Simulation summary

- C16H4F6P2Se2 (space group P-1), at 6 GPa: LDA hole mass (harmonic mean over directions) 1.362 m_e
- inverse spinel Mg2O4Ti (space group Imma, No. 74), +3% (001) biaxial strain: PBEsol lattice constant a 6.106 Å, lattice constant b 6.139 Å, lattice constant c 8.167 Å, density 3.481 g/cm³, mean distance to the nearest neighbour 1.979 Å, shortest distance from Ti to its first shell of neighbours 1.915 Å [observed: unstrained Mg2O4Ti (Fd-3m): density 3.52 g/cm³ (single crystal, synthetic octahedral crystals, specific gravity)]
- HgLiRbTe2 (space group I-4m2, No. 119): MS0 electron effective mass 0.13 m_e
- Pt4Se (space group P-421c, No. 114): HSE06 (remark: doubtful: it includes the strain energy of another functional's geometry) formation energy 0.05 eV/atom
- Cu5NiPt2 (space group C2/m, No. 12): EAM (force field) lowest optical phonon at the zone centre (negative if imaginary) -74.48 cm⁻¹
- V2RhPt (space group P4/mmm): HISS volume 13.4 Å³/atom
- Pt2GeSn (space group Fdd2): PBEsol formation energy -0.52 eV/atom
- MnRh5 (space group Cmmm, No. 65): PBEsol volume 13.2 Å³/atom
- CCuNO (space group Cm, No. 8), uniaxial strain ε = +1.2% along [010]: HSE06 (remark: doubtful) hole mass (harmonic mean over directions) 3.043 m_e
- Sc3ZnO (space group Cmcm): MACE-MPA-0 (machine-learned potential) volume 16.9 Å³/atom
- K2Pd (space group P6/mmm, No. 191): rMS-RPBEl density of states within about 0.2 eV of the Fermi level 0.360 states/eV per atom, mean Fermi velocity 6.531 10⁵ m/s
- Fe3CoNi8 (space group Cmmm), +1.5% biaxial strain in the (001) plane, other dimensions held: r2SCAN+rVV10 magnetic moment 1.39 μB/atom